Calculated properties

Crystal & Space group & System & Functional & Result \\
\hline
Mg$_{10}$InAs & Amm2, No. 38 & $\mathrm{Cd_{Mg}}$ (site 6 of 7), doped with 10% cadmium & PBE+D3(BJ) & electronic density of states near the Fermi level (within about 0.4 eV) 0.397 states/eV per atom \\
Co$_{5}$NiP$_{3}$ & Amm2, No. 38 & - & GGA-PBE & electronic density of states near the Fermi level (within about 0.4 eV) 0.888 states/eV per atom; spin polarization around the Fermi energy -51.25 %; largest on-site spin moment 0.741 μ_B; energy of mixing ΔE$_{mix}$ (reference states: Ni$_{2}$P and Co$_{2}$P, both in space group P$\bar{6}$2m) -1.418 meV/atom \\